{"compound": "PdK₂Te", "space_group": "Cmcm", "method": "HSE06 hybrid DFT", "calculated band gap [eV]": 1.48}
{"compound": "NbZr₆N₈", "space_group": "Fm3̄m", "method": "r2SCAN meta-GGA", "calculated band gap [eV]": 0.00}
{"compound": "TiHfN₂", "space_group": "P6₃/mmc", "system": "spin-orbit: if heavy", "method": "Ziman's formula (on r2SCAN's electron-phonon coupling, with PBEsol's spin-orbit correction)", "d ln ρe-ph/dT at T = 300 K (r2SCAN, SOC-corrected where applicable) [% per K]": 0.431}
{"compound": "NiCu4Be7", "space_group": "R-3m", "method": "r2SCAN meta-GGA", "net magnetization [μB/atom]": 0.00}
{"compound": "Mo4SiO8", "space_group": "F-43m", "system": "(100) surface", "method": "r2SCAN meta-GGA", "ionization potential (IP) [eV]": 3.43}
{"compound": "Sc₅GeSe₅ (001)", "space_group": "C2/m", "method": "r2SCAN meta-GGA", "electron work function [eV]": 4.31}
{"compound": "Dy₂O₂S (dysprosium oxysulfide)", "space_group": "P3̄m1", "system": "temperature: 300", "method": "Boltzmann equation in the hybrid HSE06", "orientationally averaged κph at T = 300 K from the BTE with HSE06 force constants [W/m·K]": 14.47, "lowest directional lattice thermal conductivity at 300 K from the Boltzmann transport equation with HSE06 [W/m·K]": 10.78, "ratio of largest to smallest principal lattice thermal conductivity at 300 K from the phonon Boltzmann equation at the HSE06 level": 1.51, "mode-averaged relative phonon linewidth ⟨Γ/ω⟩ (HSE06 + BTE, 300 K) [%]": 1.10, "relative coherence contribution to the lattice thermal conductivity at 300 K (BTE, HSE06) [%]": 1.00}
{"compound": "BaMgBe4", "space_group": "P6/mmm", "system": "(10-11) surface", "method": "DFT (PBEsol)", "electron work function [eV]": 3.21}
{"compound": "SnPd₃O₈", "space_group": "P2", "method": "derived from AMSET without the carriers' screening of phonons (r2SCAN's bands fitted to HSE06's, with spin-orbit coupling), and from the phonons' Boltzmann equation (r2SCAN)", "n-type zT_max at 900 K with κ_lat extrapolated from 300 K": 0.2}
{"compound": "CrAlBeSe₄ (010)", "space_group": "Imma", "method": "DFT (PBEsol)", "surface energy γ [J m⁻²]": 0.75}
{"compound": "Pd₃Li₄As", "space_group": "I4/mmm", "method": "r2SCAN meta-GGA", "crystal density [g cm⁻³]": 6.33, "cohesive energy Ec [eV per atom]": 3.21, "DOS(EF) [per eV per atom]": 0.22}
{"compound": "Nb₂Ta₄Ba₅CsO₁₈", "space_group": "P6̄m2", "method": "r2SCAN, for the best-conducting or the mean polarisation", "remark": "above a zero of ε1 at 0.58 eV that is too damped to count", "lowest plasmon excitation energy (polarization-averaged or polarized along the best-conducting direction) [eV]": 13.25}
{"compound": "NaSr3Si4", "space_group": "Pmm2", "method": "r2SCAN meta-GGA", "modulus of rigidity [GPa]": 30, "modulus of elasticity in tension [GPa]": 74}
{"compound": "HfPdGe", "space_group": "F-43m", "system": "(210) surface", "method": "r2SCAN meta-GGA", "remark": "may be polar", "surface energy γ [J m⁻²]": 2.06}
{"compound": "AcNaO₂", "space_group": "P2₁/c", "system": "temperature: 300", "method": "r2SCAN+rVV10", "c-axis phonon thermal conductivity κph at T = 300 K (Boltzmann transport equation, r²SCAN meta-GGA) [W/m·K]": 2.04}
{"compound": "cubic copper(I) telluride", "method": "r2SCAN meta-GGA", "volume per atom [Å³/atom]": 19.1}